compound & symmetry & system & method & remark & result \\
\hline
Co$_{3}$Si & P6$_{3}$/mmc, #194 & [0001] axis strained uniaxially by -1.2% & r2SCAN meta-GGA & - & atomic volume 10.1 Å3/atom \\
SrNb$_{2}$O$_{6}$ & C2/m, #12 & - & r2SCAN meta-GGA & - & electron effective mass 1.15 m0 \\
SnGe$_{3}$S$_{2}$Se$_{2}$ & R3m, #160 & - & PET-OMat-S (machine-learned potential) & - & heat of formation -0.27 eV per atom \\
Fr$_{2}$Mn$_{2}$BrCl$_{5}$ & Amm2, #38 & - & HSE06 hybrid DFT & not the ground state & calculated energy gap 4.26 eV \\
Sr2MnO2F2 & I4/mmm & - & HSE06 hybrid DFT & not the ground state & heat of formation -2.96 eV per atom \\
Hf$_{3}$GeO$_{8}$ & Pmmm, #47 & - & PET-OMAD-S (machine-learned potential) & - & atomic volume 11.7 Å3/atom \\
GaB$_{2}$P$_{3}$ & P3m1, #156 & - & evGW@r²SCAN & - & calculated energy gap 1.02 eV \\
AgZrZn$_{2}$ & P4/mmm, #123 & - & SOGGA & without LO-TO splitting & highest phonon wavenumber at q = 0 (without LO–TO splitting) 204 cm^-1 \\
NbAu$_{2}$ & P6/mmm, #191 & - & sX-LDA & - & calculated energy gap 0.00 eV \\
RbPSe$_{3}$ & Immm, #71 & - & r2SCAN meta-GGA & - & lowest Γ-point phonon frequency excluding acoustic modes (imaginary reported as negative) 23.61 cm^-1 \\
Cu$_{4}$ZrS$_{4}$ & I$\bar{4}$2m, #121 & ε$_{biax}$ = +0.8% in the (110) plane & MACE-MPA-0 (machine-learned potential) & - & atomic volume 18.9 Å3/atom \\
AcCuF6 & C2/m & at 5 GPa & SCAN+rVV10 & - & largest on-site spin moment 1.210 Bohr magnetons \\